First-principles data

Task: estimate the PBEsol result for V12Ge3Sb [Pmmm].
Answer: compression modulus 197 GPa

Q: What does r2SCAN's bands fitted to HSE06's (with spin-orbit coupling) give for ZnGaPS [R3m]?
A: The band-gap energy of the bands employed, from HSE06 with spin-orbit coupling (SOC) is 2.75 eV.

Task: estimate the HSE06 result for AgSeCN [R3m].
Answer: cell volume per atom 26.4 Å³/atom

Q: What does r2SCANh give for YSc3O6 (yttrium scandium oxide) [P21/m] (remark: without LO-TO splitting)?
A: The highest-frequency Γ mode without LO–TO splitting is 692 cm⁻¹.

Q: What does phonons at Γ and the response to a field (r2SCAN+rVV10) give for Y3GaS6 (yttrium gallium sulfide) [Cmc21]?
A: The zero-frequency dielectric constant ε(0) given to AMSET is 12.5 and the effective polar optical phonon energy ħω_po is 39 meV.

Q: What does a model fitted to full electron-phonon transport (PBEsol, on bands fitted to HSE06's, with spin-orbit coupling) give for CuAl3Sb2Te2 [P-4m2]?
A: The maximum p-type power factor (direction-averaged, from a model fitted to full matrix elements) is 23 μW/(cm K²).

Q: What does r2SCAN+rVV10 give for Ge2SeS2 [Cc]?
A: The net magnetization is 0.00 μB per atom.

Q: What does r2SCAN give for cadmium hafnate [R-3] (temperature: 300)?
A: The largest eigenvalue of κ_lat (r2SCAN, phonon BTE, T = 300 K) is 7.57 W m⁻¹ K⁻¹, the isotopically pure average lattice thermal conductivity at 300 K (r2SCAN, BTE) is 7.03 W m⁻¹ K⁻¹, the r2SCAN BTE 4ph share of heat-carrying phonon scattering at T = 300 K is 7.9 %, the Λ50 at 300 K (phonon BTE, r2SCAN) is 75.6 nm, the r2SCAN phonon thermal conductivity in the a direction at 300 K from Boltzmann transport theory is 7.57 W m⁻¹ K⁻¹ and the phonon thermal conductivity along b at 300 K from r²SCAN Boltzmann transport calculations is 7.57 W m⁻¹ K⁻¹.

Task: estimate the r2SCAN+rVV10 result for parkerite (Ni3Bi2S2).
Answer: ρ_calc 8.66 g/cm³, formation energy ΔEcp relative to the most competing phases -15 meV atom⁻¹, cohesive energy per atom 4.02 eV per atom and electronic DOS g(EF) 0.30 per eV per atom
As measured, Ni3Bi2S2 (parkerite, Pmc21) has a density of 8.4 g/cm³.

Task: estimate the r2SCAN result for Ba3OTe2 [Pnma].
Answer: calculated bandgap energy 2.09 eV

Task: estimate the PBEsol+DMFT at 600 K with a fixed double counting result for Gd2Mn2C3 (gadolinium manganese carbide) [C2/m] (double counting: fixed, bands: pbesol, kelvin: 600) (remark: with mostly assumed scattering).
Answer: paramagnetic PF (DMFT, 600 K) 0.3 μW/(cm K²) and paramagnetic DMFT electronic thermal conductivity at 600 K 12.9 W m⁻¹ K⁻¹

Task: estimate the r2SCAN, for the best-conducting or the mean polarisation result for NdIrGeSi [Cmcm] (remark: above a zero of ε1 at 2.49 eV that is too damped to count).
Answer: lowest plasmon energy (best-conducting or mean polarization) 16.72 eV